Computed values

Cd2MgSe3 (space group Imm2) by r2SCAN+rVV10 => largest eigenvalue of κ_lat (r2SCAN, phonon BTE, T = 300 K) 5.58 W/m-K
Ca3Ti2O7 (space group Cmc21) by r²SCAN => largest eigenvalue of κ_lat (r2SCAN, phonon BTE, T = 300 K) 3.56 W/m-K
SnRa2 (space group Pnma) by r²SCAN => largest eigenvalue of κ_lat (r2SCAN, phonon BTE, T = 300 K) 0.65 W/m-K
MoMg3O6 (space group R-3), temperature: 300 by r²SCAN => largest eigenvalue of κ_lat (r2SCAN, phonon BTE, T = 300 K) 3.34 W/m-K, isotopically pure average lattice thermal conductivity at room temperature (r2SCAN, BTE) 3.26 W/m-K, Γ_4ph/Γ_total of heat-carrying phonons at room temperature (r2SCAN, BTE) 9.8 %, phonon mean free path at 50% cumulative lattice thermal conductivity at room temperature (BTE, r2SCAN) 20.3 nm, r2SCAN phonon thermal conductivity in the a direction at room temperature from Boltzmann transport theory 3.34 W/m-K, lattice thermal conductivity along the b axis at room temperature (BTE, r2SCAN) 3.34 W/m-K
half-Heusler SnPtZr by r²SCAN => largest eigenvalue of κ_lat (r2SCAN, phonon BTE, T = 300 K) 16.51 W/m-K
ScAl7N8 (space group Cm) by r²SCAN => largest eigenvalue of κ_lat (r2SCAN, phonon BTE, T = 300 K) 105.32 W/m-K
HgCrO4 (space group Cmcm) by r²SCAN => largest eigenvalue of κ_lat (r2SCAN, phonon BTE, T = 300 K) 2.05 W/m-K
Ga2CS (space group I-42d) by r²SCAN => largest eigenvalue of κ_lat (r2SCAN, phonon BTE, T = 300 K) 29.24 W/m-K
BeZn3Te4 (space group P-43m) by r2SCAN+rVV10 => largest eigenvalue of κ_lat (r2SCAN, phonon BTE, T = 300 K) 16.42 W/m-K
PbY2Te (space group R-3m), temperature: 300 by r2SCAN+rVV10 (remark: without scattering by electrons; metallic, and in good metals electrons carry most of the heat; the lattice part leaves out scattering by electrons, so may be too high) => largest eigenvalue of κ_lat (r2SCAN, phonon BTE, T = 300 K) 8.97 W/m-K, isotopically pure average lattice thermal conductivity at room temperature (r2SCAN, BTE) 8.86 W/m-K, r2SCAN phonon thermal conductivity in the a direction at room temperature from Boltzmann transport theory 8.97 W/m-K, lattice thermal conductivity along the b axis at room temperature (BTE, r2SCAN) 8.97 W/m-K, lattice thermal conductivity κL in the c direction at room temperature from the phonon BTE with the r2SCAN functional 8.11 W/m-K
Ga4HgSb4Te (space group R3m) by r²SCAN => largest eigenvalue of κ_lat (r2SCAN, phonon BTE, T = 300 K) 4.79 W/m-K
PdNa2O2 (space group Immm) by r²SCAN => largest eigenvalue of κ_lat (r2SCAN, phonon BTE, T = 300 K) 44.97 W/m-K
CaTi2SnO6 (space group Amm2) by r²SCAN => largest eigenvalue of κ_lat (r2SCAN, phonon BTE, T = 300 K) 6.79 W/m-K
SnCu2Se2S (space group Cc), temperature: 300 by r²SCAN (remark: without scattering by electrons) => largest eigenvalue of κ_lat (r2SCAN, phonon BTE, T = 300 K) 4.06 W/m-K, isotopically pure average lattice thermal conductivity at room temperature (r2SCAN, BTE) 3.64 W/m-K, r2SCAN phonon thermal conductivity in the a direction at room temperature from Boltzmann transport theory 3.88 W/m-K, lattice thermal conductivity along the b axis at room temperature (BTE, r2SCAN) 3.32 W/m-K, lattice thermal conductivity κL in the c direction at room temperature from the phonon BTE with the r2SCAN functional 3.86 W/m-K
Sc2SiTe (space group I4_1/amd), temperature: 300 by r²SCAN (remark: without scattering by electrons; metallic, and in good metals electrons carry most of the heat; the lattice part leaves out scattering by electrons, so may be too high) => largest eigenvalue of κ_lat (r2SCAN, phonon BTE, T = 300 K) 12.40 W/m-K, isotopically pure average lattice thermal conductivity at room temperature (r2SCAN, BTE) 10.98 W/m-K, r2SCAN phonon thermal conductivity in the a direction at room temperature from Boltzmann transport theory 12.40 W/m-K, lattice thermal conductivity along the b axis at room temperature (BTE, r2SCAN) 12.40 W/m-K, lattice thermal conductivity κL in the c direction at room temperature from the phonon BTE with the r2SCAN functional 7.28 W/m-K
Cd2TeSe (space group R3m) by r2SCAN+rVV10 => largest eigenvalue of κ_lat (r2SCAN, phonon BTE, T = 300 K) 3.56 W/m-K